| compound | symmetry | system | theory | remark | result |
|---|---|---|---|---|---|
| Sc5Ge3 | P63/mcm | r2SCAN structure | r²SCAN | - | average Fermi velocity 2.13 ×10⁵ m/s |
| MoO(NH2)Cl* → MoO(NH2)* + Cl* on the Mo/N-terminated β-Mo2N(001) surface | - | - | rev-vdW-DF2 | this method missed its lab check | activation barrier relative to the adsorbed reactant 0.05 eV |
| LaNiBN | P4/nmm | at the r2SCAN equilibrium geometry | LAK | - | specific Sharvin conductance, (001) plane 0.457 ×10¹⁵ S/m²; specific Sharvin conductance, (100) plane 0.664 ×10¹⁵ S/m²; specific Sharvin conductance, (110) plane 0.675 ×10¹⁵ S/m²; specific Sharvin conductance, (101) plane 0.632 ×10¹⁵ S/m²; specific Sharvin conductance, (111) plane 0.650 ×10¹⁵ S/m² |
| transition state (TS) for gas-phase formation of Hf(NHSi(NH2)3)Cl3 and HCl from HfCl4 and Si(NH2)4 | - | singlet path; second reactant: a molecular model of an amino group; surface modeled: silicon nitride | ωB97X-D3(BJ) | another of the model's groups binds in the highest saddle, which may lie too low | incipient H–Cl bond distance 1.34 angstrom; Mayer bond order (MBO) of the H–Cl bond being formed 0.82 |
| gas-phase dissociative electron attachment e⁻ + HfMeF2 → HfMeF + F⁻ | - | - | ωB97M-V//ωB97X-D3(BJ) | not checked against measurements; the spin-orbit correction may lower a closed shell slightly too much | thermochemical threshold at 0 K 3.41 eV |
| oxygen atom transfer from adsorbed RuO(Me-amd) to the Ru(10-15) surface leaving adsorbed Ru(Me-amd) | - | Me-amd: N,N'-dimethylacetamidinate | r²SCAN+rVV10//rev-vdW-DF2 | this method puts whole depositions too far uphill | ΔE of reaction with adsorbates at infinite separation -0.28 eV |
| metathesis reaction SiHCl3 + SiH3N(CH3)2 → SiCl3N(CH3)2 + SiH4 in the gas phase | - | - | PW6B95-D3(BJ)//ωB97X-D3(BJ) | not checked against measurements; part of the path wasn't followed, so the barrier may be higher | enthalpy of activation at 298 K (singlet pathway, from separated reactants) 72.3 kJ mol⁻¹ |
| noncrystalline SiO2 surface with 4.1 OH per 100 Å² | - | etch step (*O)3SiCl + HCl(g) → (*O)2SiCl2 + *OH (HCl breaking the Si-O back bond), Si center with bond distances of 1.61, 1.62 and 1.64 Å to O and 2.04 Å to Cl before reaction, 1.64 Å bond cleaved, 1.45 nm² simulation cell | r²SCAN+rVV10 | one patch of a glass that a learned potential made; one site of one small amorphous model; the reference surface relaxed to a lower form; the surface is metastable, as it has a lower form | barrier ZPE correction (referenced to the adsorbed initial state) 0.02 eV; ZPE correction to the transition-state energy relative to the separated reactants 0.08 eV; ΔZPE for reactant adsorption 0.05 eV; ZPE(product) − ZPE(separated reactants) 0.12 eV |
| clean RuAl(110) surface | - | C atom (bonded to H and 2 C, and to Ru of the surface; one of 4 alike) of intact adsorbed aniline, adsorbed at an areal density of 1.00/nm² | RPBE ΔSCF on r²SCAN+rVV10 geometries | not checked against measurements | shift in carbon 1s binding energy, after addition of the substrate's work function before adsorption, from that of carbon bonded to H and 2 C in aniline vapour (1.39 and 1.39 Å from its non-hydrogen neighbours) -1.11 eV |
| gas-phase oxidative addition Rh(C2H4)2(acac) + SiH4 → RhH(C2H4)2(SiH3)(acac) | - | acac: acetylacetonate | ωB97X-D3(BJ) | - | entropy of the singlet transition state relative to the separated reactants at 298 K and 1 bar -151.0 J/(mol K); ZPE contribution to ΔH‡ relative to the separated reactants on the singlet surface 8.9 kJ mol⁻¹ |
| O at an interstitial site in low-density amorphous InGaZnO4, ρ = 5.53 g cm⁻³ | - | at a site where it rests at charge 0 as a peroxide ion, with O bonded to Ga at 1.86 Å, and O bonded to Zn at 2.12 Å, Zn at 2.14 Å, In at 2.22 Å, Fermi level at the conduction band minimum, against ½O2 | DD-PBE0 | a learned potential made the glass; not checked against measurements, and a related check on crystals missed; a single hole may be bound too weakly; one site in one model | formation energy at charge -1 0.30 eV |
| Ta(NtBu)(NEt2)3 adsorbed on β-Si3N4(0001) with 6.0 F and 6.0 NH per nm² | - | not dissociated, surface concentration 0.67E14 cm-2 | HSE06-D3//r²SCAN+rVV10 | not checked against measurements | adsorption energy, defined as E(adsorbate/surface) − E(surface) − E(free adsorbate) -1.00 eV |